Calculated properties

full matrix elements in PBEsol, on HSE06's bands gives aluminium monosulfide (P6_3/mmc) a hole mobility from full matrix elements of 27 cm²/(V s).
full matrix elements in PBEsol, on HSE06's bands gives SrSn3S4 (strontium tin sulfide) (Pm) a hole mobility from full matrix elements of 79 cm²/(V s).
full matrix elements in PBEsol, on HSE06's bands predicts that hexagonal gallium monosulfide has a hole mobility from full matrix elements of 60 cm²/(V s).
full matrix elements in PBEsol, on HSE06's bands gives Mg2ZnP2 (P3m1) a hole mobility from full matrix elements of 75 cm²/(V s).
full matrix elements in PBEsol, on HSE06's bands gives CaHfF6 (Fm-3m) a hole mobility from full matrix elements of 0.5 cm²/(V s).
full matrix elements in PBEsol, on HSE06's bands gives Mg2VN3 (magnesium vanadium nitride) (Cmc2_1) a hole mobility from full matrix elements of 22 cm²/(V s).
full matrix elements in PBEsol, on HSE06's bands predicts that zinc metagermanate ilmenite has a hole mobility from full matrix elements of 3 cm²/(V s).
full matrix elements in PBEsol, on HSE06's bands gives SrSc2Se4 (strontium scandium selenide) (Fd-3m) a hole mobility from full matrix elements of 3 cm²/(V s).
full matrix elements in PBEsol, on HSE06's bands predicts that Ga2AlN3 (gallium aluminum nitride) (Cmc2_1) (carriers: holes) has a hole mobility from full matrix elements of 40 cm²/(V s).
full matrix elements in PBEsol, on HSE06's bands gives MgIn2SnO6 (magnesium indium tin oxide) (R3) (carriers: holes) a hole mobility from full matrix elements of 6.2 cm²/(V s).
full matrix elements in PBEsol, on HSE06's bands predicts that calcite-type InBO3 (R-3c) (remark: not converged) has a hole mobility from full matrix elements of 5.9 cm²/(V s).